Computed values

GaN (P63mc), Cd on Ga's site at the extrinsic stacking fault on (0001), charge -1
functional: HSE06 on r2SCAN geometries
remark: not checked against measurements
dopant segregation energy at the site closest to the fault plane, taken from the side of the polar fault with the lower dopant energy, negative values meaning segregation is favored: 0.185 eV
minimum segregation energy over sites near the planar fault, for the side of the polar fault on which the defect has the lower energy, negative if bound to the fault: 0.008 eV

rutile SnO₂, W substitutional on Sn, charge +2, no free-carrier scattering, 1e20 defects/cm³, averaged over directions
functional: HSE06 (partly with r2SCAN force constants) + T-matrix and Boltzmann transport
remark: the same calculation in r2SCAN missed its lab check on dopants that give free carriers; the defect's scattering is probably a little low; the change in the bonds probably reaches beyond the atoms calculated
reduction in lattice thermal conductivity at room temperature: 31 %
extra thermal resistivity at room temperature: 9.6 m K/kW